Computed values

We ran HISS on the WV₂Si₆ (001) surface (space group C222) (6.4 Å slab) and found that its near-Fermi-level density of states (DOS, window half-width ≈ 0.2 eV) is 0.536 states/eV per atom.
We ran TM on a (11-20) film of MgScIr2Ga2 (about 9 Å thick, with In for the outermost Ga) (remark: doubtful) and found that its near-Fermi-level density of states (DOS, window half-width ≈ 0.2 eV) is 0.370 states/eV per atom.
When RuBaPF (space group P4/nmm) is calculated with EV93, the near-Fermi-level density of states (DOS, window half-width ≈ 0.2 eV) is 0.270 states/eV per atom.
We ran HSEsol on the Pt₃Ir (100) surface (space group P4/nmm) (6.9 Å slab) and found that its near-Fermi-level density of states (DOS, window half-width ≈ 0.2 eV) is 0.986 states/eV per atom.
When the (110) surface of Pd4Ni5 (space group I4/mmm) (11.0 Å film) is calculated with DFT (PBEsol), the near-Fermi-level density of states (DOS, window half-width ≈ 0.2 eV) is 1.540 states/eV per atom, the spin polarisation of the electronic states near the Fermi level is -76.83 % and the maximum site-projected spin moment is 0.861 μ_B.
We ran DFT (r2SCAN) on GdPd2In (space group Fm-3m) and found that its near-Fermi-level density of states (DOS, window half-width ≈ 0.2 eV) is 0.517 states/eV per atom, its Fermi-surface average of v_F is 6.581 10⁵ m/s, its spin polarisation of the electronic states near the Fermi level is -0.52 % and its maximum site-projected spin moment is 6.837 μ_B.
We ran DFT (r2SCAN) on a (010) film of PtCoGe (about 9 Å thick (on the ordered crystal's own axes), with Ni for the outermost Co) and found that its near-Fermi-level density of states (DOS, window half-width ≈ 0.2 eV) is 0.571 states/eV per atom, its spin polarisation of the electronic states near the Fermi level is -23.43 % and its maximum site-projected spin moment is 1.383 μ_B.
When the In₂Ag₃Au₂ (001) surface (space group C2/m) (13.1 Å slab) is calculated with DFT (LDA) (remark: doubtful), the near-Fermi-level density of states (DOS, window half-width ≈ 0.2 eV) is 0.388 states/eV per atom.
We ran HISS on the PdZr₆Se₂ (101̄0) surface (space group P6̄2m) (6.4 Å slab) and found that its near-Fermi-level density of states (DOS, window half-width ≈ 0.2 eV) is 1.085 states/eV per atom.
We ran DFT (r2SCAN) on the SnGa₂Pt₇ (100) surface (space group I4/mmm) (8.1 Å slab) and found that its near-Fermi-level density of states (DOS, window half-width ≈ 0.2 eV) is 0.472 states/eV per atom.
When In₃HfSc₂ (space group P4/mmm) is calculated with DFT (PBEsol), the near-Fermi-level density of states (DOS, window half-width ≈ 0.2 eV) is 0.951 states/eV per atom.
We ran r2SCAN+D3(BJ)-ATM+SOC on a 2D sheet of ordered PtS₁.₂₅Te₀.₇₅ (space group Pm) (thickness of 2 layers) and found that its near-Fermi-level density of states (DOS, window half-width ≈ 0.2 eV) is 0.123 states/eV per atom.